Calculated properties

HSE06 (partly with r²SCAN force constants) + T-matrix and Boltzmann transport predicts that a Cl_C center in beta-CSi (defects of charge +1, ignoring scattering from mobile carriers) (remark: the same calculation in r2SCAN missed its lab check on dopants that give free carriers; the defect's scattering is probably a little low; may not be converged in the phonon mesh; from a small supercell, whose images affect the defect strongly) has a lattice heat conductivity for 1 × 10¹⁷ defects per cubic centimetre at 300 K of 539 W/(m·K), a lattice component of the thermal conductivity at 300 K with 1 × 10¹⁸ defects per cm³ of 521 W/(m·K), a lattice thermal conductivity at 300 K for a defect concentration of 1 × 10¹⁹ cm⁻³ of 424 W/(m·K), a lattice heat conductivity for 1 × 10²⁰ defects per cubic centimetre at 300 K of 245 W/(m·K) and a κL at 300 K with 1 × 10²¹ defects/cm³ of 113 W/(m·K).